With hybrid DFT (HSE06), we obtain for LiLu$_{2}$RuO$_{6}$ in P2$_{1}$/c a largest spin moment on one atom of 1.837 μB.

With DFT (PBEsol), we obtain for K$_{2}$PtSb$_{2}$ in Cmcm a formation energy of -0.44 eV per atom.

Calculations on Co$_{2}$TaSi$_{2}$ in Fmmm with hybrid DFT (HSE06) yield a calculated band gap of 0.00 eV.

Calculations on Ba$_{2}$ErPO$_{6}$ in Fm$\bar{3}$m with sX-LDA yield a largest spin moment on one atom of 2.916 μB.